{"compound": "orthorhombic LaTaO4", "method": "HSE06", "calculated band gap [eV]": 4.94}
{"compound": "TaNbS3", "space_group": "Cm, #8", "method": "r²SCAN", "energy of formation [eV/atom]": -1.25}
{"compound": "Cs3BiSe4", "space_group": "Pnma, #62", "method": "r2SCAN+rVV10", "net moment [μB/atom]": 0.00}
{"compound": "BaCe2Ir5", "space_group": "R-3m", "method": "r²SCAN", "energy of formation [eV/atom]": -0.61}
{"compound": "ZnIn2SnN4", "space_group": "Pmn21", "method": "r²SCAN", "density [g/cm³]": 6.72, "energy above competing phases [meV/atom]": 6, "cohesive energy [eV/atom]": 3.67}
{"compound": "WNiPd", "space_group": "Pmmn, #59", "system": "(010)-oriented surface, treated as non-magnetic", "method": "r²SCAN", "surface energy [J/m2]": 2.49}
{"compound": "Ti(NO3)4", "space_group": "P2_1/c, #14", "system": "(011)-oriented surface", "method": "r2SCAN+rVV10", "ionization energy [eV]": 9.04}
{"compound": "ordered Mg5.75Zn0.25SbAsN2", "space_group": "P4/mmm, #123", "method": "r²SCAN", "bulk modulus [GPa]": 90}